First-principles data

amorphous HfO2 with 6.7 OH groups/nm², surface Hf atom (bonded to 6 O, and to Br of the adsorbate; 3.1 Å below the adsorbate-free surface's top heavy atom) beside intact adsorbed SiBr4, coverage 0.84 per nm² by PBEsol ΔSCF on r²SCAN+rVV10 geometries (remark: its lab check passed, but had no case like this; one small patch, and a learned potential made the glass; its calibration, in a metal, may not carry over; at best metastable, as a reacted form is lower; less sure for a transition metal in a compound) => Hf 4f7/2 core ionization energy (relative to the vacuum level of the surface with no adsorbate, calibrated using one experimental peak) 20.63 eV